First-principles data

At the ωB97M-V//ωB97X-D3(BJ) level, the gas-phase dissociation ZrF4(C2H4)⁺ (in loosely held pieces) → ZrF3(C2H4)⁺ + F (remark: not checked against measurements) shows a dissociation energy D_0 of 2.96 eV.
At the HSE06 (partly with r2SCAN force constants) + T-matrix and Boltzmann transport level, substitutional Ga on the C site in 4H-silicon carbide (4H, C(h) site, charge state +1, 2 unpaired electrons, free-carrier scattering neglected, defect concentration 1×10²⁰ cm⁻³) (remark: the same calculation in r2SCAN missed its lab check on dopants that give free carriers; the defect's scattering is probably a little low; leaves out scattering by the defect's spin or reorientation; from a small supercell, whose images affect the defect strongly) shows a mean inverse phonon lifetime at 2 THz from defect-induced force-constant changes alone of 0.78 ns⁻¹, a mean inverse phonon lifetime at 3 THz from defect-induced force-constant changes alone of 4.6 ns⁻¹, a mean inverse phonon lifetime at 4 THz from defect-induced force-constant changes alone of 19 ns⁻¹, a mean inverse phonon lifetime at 6 THz from defect-induced force-constant changes alone of 210 ns⁻¹, a mean inverse phonon lifetime at 8 THz from defect-induced force-constant changes alone of 240 ns⁻¹ and a mean inverse phonon lifetime at 12 THz from defect-induced force-constant changes alone of 120 ns⁻¹.
According to optB88-vdW//rev-vdW-DF2, the reaction CH2CHCHCHO* + O* → CH2CHCHCO* + OH* on Ru(0001) (remark: not checked against measurements) has a ΔE_rxn (species adsorbed separately) of 0.42 eV.
At the r2SCAN+rVV10 level, wurtzite ZnO with 25% Be on the cation sublattice ((0001) film, +2% epitaxial strain, one Zn₃₆Be₁₂O₄₈ SQS supercell) (remark: not checked against measurements) shows a static k value perpendicular to the c-axis at fixed strain of 9.20 and a static k value along c at fixed strain of 10.06.
According to LC-ωPBE-D3(BJ)/SMD//B3LYP-D4 with no outer waters, the formation of [Fe(CH₄N₂O)(H₂O)₅]³⁺ from [Fe(H₂O)₆]³⁺ and CH₄N₂O in water with loss of H₂O (ligand, in any protonation state: urea) (remark: the same calculation in ωB97M-V/SMD missed its lab check; the method's mean absolute error on like measurements is 8.8 log units) has a log10 K_assoc at T = 25 °C of 4.6.
According to rev-vdW-DF2, Si₂H₆* → SiH₃SiH₂* + H* on Mo(110) already carrying 1.7 × 10¹⁴ (CH₃)₃CN/cm² (in-plane cell area 1.75 nm²) (remark: the saddle is mainly another motion than the bond's breaking) has a dTS(Si-H), breaking bond of 1.49 Å, an absolute value of the transition-state imaginary frequency, frozen slab of 31 cm^-1, a net atomic Bader charges summed over the adsorbate in the transition state of -0.03 e and a ΔE_ZPE‡ for the forward reaction of 0.00 eV.
At the ωB97M-V/SMD//B3LYP-D4 with no outer waters level, [Ni(C₃H₄N₂)(OH)(H₂O)₄]⁺(aq) (octahedral, triplet, ligand bound by 1 ring N, protonated at ring N; ligand, in any protonation state: imidazole) shows a Wiberg bond order of the Ni–N(ring) bond of 0.22, a Ni–OH Wiberg bond index of 0.25, a lowest Ni–H2O bond order (Wiberg) of 0.13 and a maximum Ni–OH₂ Wiberg bond index of 0.15.
At the r2SCAN+rVV10 level, an N atom (bonded to 3 C, and to Hf of the surface) of intact adsorbed NEt3 on hydroxylated m-HfO₂(1̄11) with terminal and bridging OH coverages of 2.3 and 2.3 nm⁻² (adsorbed at an areal density of 0.76/nm²) shows a minimum N–C bond length of 1.49 Å, a length of the longest nitrogen–carbon bond of 1.50 Å, a bond length between adsorbate N and surface Hf of 2.62 Å and a z coordinate relative to the highest non-hydrogen atom of the slab without adsorbate of 1.1 Å.
At the r2SCAN-D4/SMD//B3LYP-D4 level, the aqueous cleavage of the Si-O bond of Si(CH3)-O at a corner of the cage Si4O6, whose other corners bear H (a cluster model of a low-k organosilicate) by OH⁻ (with 3 extra explicit water molecules and 1 M etchant, via an associative route) (remark: this method missed its lab check) shows a relative Gibbs energy of the pre-reactive complex (25 °C, separated reactants as zero) of 37.3 kJ mol⁻¹, a ΔG‡(TS1) vs. separated reactants (Si–O formation, 25 °C) of 47.9 kJ mol⁻¹, a ΔGIM relative to the sum of the isolated reactants (adduct intermediate, T = 25 °C) of 5.5 kJ mol⁻¹, a ΔG_TS2 relative to the free reactants (Si-O breaking, T = 25 °C) of 7.8 kJ mol⁻¹ and a Gibbs free energy change from the separated reactants to the product complex at 25 °C of -89.2 kJ mol⁻¹.
At the LAK on r2SCAN geometries level, an O atom (bonded to 1 Ga and 2 Zn; 2.93 Å from the defect) at an O vacancy holding one H (charge -1; as H on metal; the missing O was bonded to 1 In and 3 Zn; nearest metals Zn at 1.7 Å, Zn at 1.9 Å, Zn at 2.6 Å, In at 3.1 Å and Ga at 3.3 Å) in amorphous InGaZnO4 (remark: such values missed their lab check; a learned potential made the glass; metals trap two of the electrons, and in HSE06 such forms are almost never as stable as charge +1) shows a ¹⁷O NMR quadrupolar coupling parameter C_Q of 4.49 MHz.
According to ωB97M-V//ωB97X-D3(BJ), the gas-phase dissociation SiH2(SMe2)⁺ → SiH2 + Me2S⁺ (remark: not checked against measurements) has a dissociation energy D_0 of 2.62 eV.
At the r2SCAN level, Gd-doped tetragonal (P42/nmc) ZrO₂ with Gd on 6.25% of cation sites and compensating vacancies on 1.56% of O sites (lattice-matched to the polar phase's (001) plane under 0% biaxial strain, own minimum-energy orientation, cation disorder from a single Zr₃₀Gd₂O₆₃ SQS) (remark: the same calculation in r2SCAN+rVV10 missed its lab check) shows a ΔE relative to the polar Pca2_1 film of 11.6 meV per formula unit.
At the LAK + a wind-force scattering model level, the jump of one matrix silicon atom into an adjacent vacant silicon site in Ru₂Si [#62] (hop length 3.47 Å, hop vector (-0.5, 0, -0.3) in units of the lattice vectors a, b, c) (remark: the same calculation in r2SCAN missed its lab check; its sign is often wrong in transition metals) shows an electromigration wind-force coefficient K, Z*_wind × ρ, with j parallel to the jump vector (negative = force in the direction of electron flow) of 129 micro-ohm cm.
According to optB88-vdW//rev-vdW-DF2, the reaction Ir(C2H4)2(Cp)* → Ir(C2H4)(Cp)* + C2H4* on Al/Ir-terminated IrAl(110) (remark: the same calculation in rev-vdW-DF2 missed its lab check; only an estimate, as no saddle converged) has an activation energy (Ea) relative to the adsorbed reactant state of 2.03 eV and a transition-state energy referenced to the vapour-phase reactant of 1.31 eV.
At the CCSD(T)//ωB97X-D3(BJ) level, gaseous SiClBr2 (name: dibromochlorosilyl radical) (remark: not checked against measurements) shows a vertical IP of 8.80 eV, an EA_vert of 2.09 eV, an EA_adiab of 3.07 eV and an anion vertical detachment energy of 3.83 eV.
According to vdW-DF2, CNMe adsorbed on bare Cu(111) (coverage 1.14 × 10¹⁴ cm⁻², molecular state) has a shortest bond from adsorbate C to surface Cu of 1.93 Å.
According to r2SCAN+rVV10, a vacancy of W in free-standing monolayer WSe2 (2H) under 2% biaxial tension (remark: such values missed their lab check) has an ε(-1/-2) − Ev of 1.75 eV, an Ec − ε(-1/-2) of -0.29 eV and a charge-state transition energy E(-1/-2) on the absolute vacuum scale of -3.69 eV.
At the r2SCAN+rVV10 level, H⁺ bonded to N at the 180° (101̄0) domain wall in wurtzite AlN (zigzag inversion domain wall IDB*, defect charge +1, one defect in every 93 Å² of wall plane, wall held planar throughout its motion) (remark: not checked against measurements) shows an energy barrier for moving the defect-free domain wall over the same wall area of 3.109 eV.
According to PBEsol on r2SCAN geometries, Li_i in amorphous Zr₂Al₂O₇ (net charge 0, mean of the cells) (remark: not checked against measurements; a learned potential made the glass; a lower path may be missing; charge or spin leaves the guest in some cells) has a migration barrier over 10 Å from the lowest-energy site of 1.81 eV.
At the RPBE level, the Σ19 (32-50) twin boundary in WC-type TaN (remark: not checked against measurements; a lower structure may exist) shows a separation work of 3.37 J/m^2.
According to r2SCAN, diffusion of the Si vacancy along the (110) twin boundary in MnP-type NiSi (remark: not checked against measurements) has a migration energy along [001] of 0.68 eV, a migration energy along [11̄0] of 0.68 eV, a minimum migration barrier over directions, relative to the bulk value of -0.28 eV and a migration barrier in the easiest direction minus the bulk's, plus the segregation energy of -0.92 eV.
At the PBEsol level, AgLi₂Sn [#225] (structure optimized with r2SCAN) (remark: the lattice has imaginary phonons at 295 K in one or more functionals) shows a Sharvin conductance per unit area through the (001) plane of 0.703 ×10¹⁵ S/m², a Sharvin conductance per unit area through the (110) plane of 0.739 ×10¹⁵ S/m² and a Sharvin conductance per unit area through the (111) plane of 0.751 ×10¹⁵ S/m².
According to ωB97X-D3(BJ), gaseous In(NH2)2⁻ (singlet, anion of: diamidoindium) has a Hirshfeld charge of the indium atom of -0.13 e and a partial charge carried by each NH₂ moiety in the Hirshfeld scheme of -0.43 e.
At the r2SCAN-D4//ωB97X-D3(BJ) level, the gas-phase ion-pair formation e⁻ + MgCp(NCO) → Mg(NCO)⁺ + Cp⁻ + e⁻ (remark: not checked against measurements) shows an Eth (thermochemical, 0 K) of 9.60 eV.
According to HSE06 (relaxed in HSE06), one F atom replacing one O atom in amorphous Ga-Zn oxide (Ga:Zn atomic ratio 1:2) (where the host O had one 1.92 Å bond to Ga and three bonds to Zn of 1.96, 1.99 and 2.09 Å) (remark: a learned potential made the glass; not checked against measurements; one site in one model; includes a lasting rearrangement of the glass) has an O vacancy filling energy relative to ½F₂ (q = 0 empty, q = +1 filled, EF at the CBM, negative if exothermic) of -3.56 eV and an O vacancy filling energy relative to ½F₂ (q = +2 empty, q = +1 filled, EF at the CBM, negative if exothermic) of -4.32 eV.
According to r2SCAN, an In atom (neighbours O at 2.05, 2.08, 2.11, 2.19 and 2.33 Å; nearest metal In at 3.17 Å; 2.08 Å from the defect) at an O vacancy (charge +2; the missing O was bonded to 1 In and 2 Ga; nearest metals Ga at 2.0 Å, In at 2.1 Å, Ga at 2.3 Å, Zn at 2.7 Å and In at 3.4 Å) in amorphous In-Ga-Zn-O (In:Ga:Zn = 3:1:1) (remark: such values missed their lab check, which had only other elements; a learned potential made the glass; the sign means little, as η is near 1) has a ¹¹⁵In NMR quadrupolar coupling parameter C_Q of -274 MHz and an asymmetry parameter η of the electric field gradient tensor of 0.94.
According to HSE06 + Boltzmann transport with a constant mean free path, BaSb₂ [#11] (crystal structure from r2SCAN, cell edges b, a, c in order of increasing length) (remark: not checked against measurements; without dispersion, so weakly bound layers or chains may lie too far apart; its Fermi surface is small, so slight doping could change this greatly; this method found a gap on its coarse mesh, which may be false) has a relative resistivity change in a transverse magnetic field (orbital effect, averaged over three axes, B times mean free path of 100 T nm) of 15 %, a relative resistivity change in a transverse magnetic field (orbital effect, averaged over three axes, B times mean free path of 1000 T nm) of 490 %, an orbital LMR at B × MFP = 100 T nm (mean of three axes) of 6.2 % and an orbital LMR at B × MFP = 1000 T nm (mean of three axes) of 38 %.
At the optB88-vdW//rev-vdW-DF2 level, MoBr₂ surface species on a Mo₃Si(110) slab with silicon termination (remark: the same calculation in rev-vdW-DF2 missed its lab check) shows a ΔEf (vs. Mo(s), HBr(g), H₂(g)) of -2.59 eV.
According to PBEsol on r2SCAN+rVV10 geometries, a free-standing (-111) film of 6 cation layers cut from monoclinic (P21/c) HfO2 (bare, doped with 2 Sm for Hf and 1 O vacancy per 44 Å² cell, dopants in the second cation layer) (remark: the same calculation in r2SCAN+rVV10 missed its lab check) has a segregation energy from the film's middle (negative if favorable) of -0.373 eV per Sm.
According to HSE06, Cr on a lattice site in diamond cubic silicon (most favourable atomic arrangement for each defect charge) has a ΔEf (q = 0) at a hydrostatic volume change ΔV/V0 = -1.5% of 46 meV, a ΔEf (q = 0) at a hydrostatic volume change ΔV/V0 = +1.5% of -47 meV, a formation energy shift for q = 0 under -2% in-plane biaxial strain on (001), energetically preferred orientation of 46 meV, a formation energy shift for q = 0 under +2% in-plane biaxial strain on (001), energetically preferred orientation of -104 meV, a strain-induced shift in formation energy for the lowest-energy defect orientation, uniaxial stress along [110], -1% strain, q = 0 of 14 meV and a strain-induced shift in formation energy for the lowest-energy defect orientation, uniaxial stress along [110], +1% strain, q = 0 of -22 meV.
According to rev-vdW-DF2, inward diffusion of N at the Rh(100) surface (1.7 N atoms/nm², from its most stable site on the surface to that up to 2.15 Å deep) has an overall energy barrier without zero-point correction of 1.68 eV, a shift in activation energy due to zero-point vibrations of 0.02 eV and a frequency prefactor evaluated at 300 °C of 3.7e+12 s⁻¹.
At the B2GP-PLYP-D3(BJ)//ωB97X-D3(BJ) level, dissociative electron ionisation of an isolated CHFClBr molecule into CHClBr⁺, atomic fluorine and 2 outgoing electrons (remark: this method's mean absolute error is over its lab check's limit) shows an Eth (thermochemical, 0 K) of 12.64 eV.